DFT results

[DD-RSH-CAM] ordered Ga0.125Al0.875N (Cm), Re incorporated on the Al sublattice (Re(Al)), ordered compound, not a random alloy, Wyckoff site 4b, 4 × N at d_avg = 1.89 Å: minimum Re–N interatomic distance in charge state +1 = 1.90 Å, magnitude of the Re displacement from its lattice site for defect charge +1 = 0.24 Å, minimum Re–N interatomic distance in charge state 0 = 1.98 Å, magnitude of the Re displacement from its lattice site for defect charge 0 = 0.36 Å, minimum Re–N interatomic distance in charge state -1 = 2.11 Å, magnitude of the Re displacement from its lattice site for defect charge -1 = 0.13 Å
[HSE] CN4Si2 (Aea2), Re incorporated on the Si sublattice (Re(Si)): minimum Re–N interatomic distance in charge state +2 = 1.82 Å, magnitude of the Re displacement from its lattice site for defect charge +2 = 0.11 Å, minimum Re–N interatomic distance in charge state +1 = 1.84 Å, magnitude of the Re displacement from its lattice site for defect charge +1 = 0.21 Å, minimum Re–N interatomic distance in charge state 0 = 1.88 Å, magnitude of the Re displacement from its lattice site for defect charge 0 = 0.27 Å